First-principles data

Formula, System, Theory, Remark, Initial-state chemical shift of the O 1s binding energy from its mean in the defect-free film [eV], Defect-induced initial-state shift in the O 1s binding energy of the same atom [eV]
InGaZnO4 in a low-density amorphous state at 4.75 g/cm³, "O atom (bonded to 1 In, 1 Ga and 1 Zn; 3.48 Å from the defect) at interstitial H (charge -1; as a hydroxyl; nearest metals Zn at 2.5 Å, Zn at 2.5 Å, Zn at 3.2 Å, Ga at 3.6 Å and In at 3.6 Å)", r2SCAN meta-GGA, "not checked against measurements; a learned potential made the glass; metals trap two of the electrons, and in HSE06 such forms are almost never as stable as charge +1; without the cell's charged background, about 0.2 eV higher per unit of positive charge; with the core hole its sign may differ", -0.62, -0.02
a-InGaZnO (In:Ga:Zn = 2:1:1), "O atom (bonded to 2 In, 1 Ga and 1 Zn; 3.03 Å from the defect) at interstitial H (charge +1; as a hydroxyl; nearest metals Zn at 2.5 Å, In at 2.6 Å, In at 2.7 Å, In at 2.9 Å and In at 3.2 Å)", r2SCAN meta-GGA, "not checked against measurements; a learned potential made the glass; without the cell's charged background, about 0.2 eV higher per unit of positive charge; with the core hole its sign may differ", -0.02, 0.10
a-Ga2O3, "O atom (bonded to 3 Ga; 3.60 Å from the defect) at an O vacancy (charge 0; the missing O was bonded to 3 Ga; nearest metals Ga at 1.3 Å, Ga at 1.8 Å, Ga at 1.9 Å, Ga at 3.2 Å and Ga at 3.4 Å)", r2SCAN meta-GGA, not checked against measurements; a learned potential made the glass; includes a lasting rearrangement of the glass; with the core hole its sign may differ, 0.89, 0.04
a-InGaZnO (In:Ga:Zn = 2:1:3), "O atom (bonded to 2 In and 2 Zn; to 2 In and 1 Zn without the defect; 3.13 Å from the defect) at an O vacancy holding one H (charge +1; as H on metal; the missing O was bonded to 2 In and 2 Zn; nearest metals In at 1.9 Å, Zn at 1.9 Å, In at 2.4 Å, Zn at 2.4 Å and Zn at 3.7 Å)", r2SCAN meta-GGA, "not checked against measurements; a learned potential made the glass; without the cell's charged background, about 0.2 eV higher per unit of positive charge; with the core hole its sign may differ", -0.23, -0.07